Task: estimate the DFT-PBEsol result for TlMnF6 (space group R-3).
Answer: average DOS within approximately ±0.2 eV of the Fermi level 0.402 states/eV per atom, spin polarisation near the Fermi level 9.72 %, shear modulus (VRH average) 11.04 GPa, VRH Young's modulus 17.92 GPa, elastic constant C<sub>11</sub> 18.19 GPa and elastic constant C<sub>12</sub> -14.27 GPa